First-principles data

1. NbZrCN (R3m, no. 160), at the lattice parameters of VZrCN: PET-OMat-S (machine-learned potential) (remark: without LO-TO splitting) highest optical phonon frequency at Γ 686 cm^-1
2. Sn2GePb5 (Cmm2), +1% biaxial strain in the (001) plane: DFT (r2SCAN) (remark: without LO-TO splitting) highest optical phonon frequency at Γ 183 cm^-1
3. Hf3BN2 (Immm, no. 71), (001) biaxial strain, ε = -0.75%: DFT (r2SCAN) (remark: without LO-TO splitting) highest optical phonon frequency at Γ 678 cm^-1
4. Nb4N5 (I4/m): DFT (r2SCAN) (remark: without LO-TO splitting) highest optical phonon frequency at Γ 654 cm^-1
5. Na6OS2 (P-3m1, no. 164): hybrid DFT (HSE06) (remark: without LO-TO splitting) highest optical phonon frequency at Γ 408 cm^-1
6. dicesium telluride (Cs2Te) (Fm-3m, no. 225): DFT (r2SCAN) (remark: without LO-TO splitting) highest optical phonon frequency at Γ 73 cm^-1
7. CdZn4STe4 (I-4): DFT (r2SCAN) (remark: without LO-TO splitting) highest optical phonon frequency at Γ 277 cm^-1
8. ordered Si0.5Ge0.5Cl2 (Pmn21, no. 31), (100) biaxial strain, ε = +2%: r2SCAN+D3(BJ) (remark: without LO-TO splitting) highest optical phonon frequency at Γ 608 cm^-1
9. GaAl3PAs3 (Cm, no. 8), -1.5% biaxial strain parallel to (010), zero out-of-plane strain: DFT (r2SCAN) (remark: without LO-TO splitting) highest optical phonon frequency at Γ 437 cm^-1
10. Zr3Pd2Zn (P4mm, no. 99): DFT (PBEsol) (remark: without LO-TO splitting) highest optical phonon frequency at Γ 229 cm^-1
11. RbKS (F-43m, no. 216): DFT (r2SCAN) (remark: without LO-TO splitting) highest optical phonon frequency at Γ 158 cm^-1
12. Ru2NiAl3 (P-3m1): DFT (LDA) (remark: without LO-TO splitting) highest optical phonon frequency at Γ 372 cm^-1
13. Cs2Li2SeTe (P4mm, no. 99): PET-OMAD-S (machine-learned potential) (remark: without LO-TO splitting) highest optical phonon frequency at Γ 322 cm^-1
14. Sn2SSe (I41/amd), on the lattice of Pb2SSe: PET-MAD-S 1.6 (machine-learned potential) (remark: without LO-TO splitting) highest optical phonon frequency at Γ 142 cm^-1
15. TaRuPtPd (Pmmm): DFT (PBEsol) (remark: doubtful: differences from other cells or methods may come from unequal k-meshes, smearings or other settings; without LO-TO splitting) highest optical phonon frequency at Γ 224 cm^-1
16. Sc2Co3Ga (R-3m), at 5 GPa: DFT (PBEsol) (remark: without LO-TO splitting) highest optical phonon frequency at Γ 373 cm^-1